Q: What does HSE06 give for the Zn_Ga–Mn_Ga pair in wurtzite gallium(III) nitride (charge -1, spin 2, about Cs symmetry, nucleus: Ga with 4 N at 1.95 Å, 3.2 Å from the atom with the most spin, mean of 2 alike)?
A: The quadrupole coupling eQVzz/h of ⁶⁹Ga is -1.93 MHz, the field-gradient asymmetry η is 0.86, the net spin on the atom (in its Voronoi cell) is 0.003 electrons, the net s spin on the atom (in its PAW sphere) is 0.002 electrons and the net p spin on the atom (in its PAW sphere) is 0.002 electrons.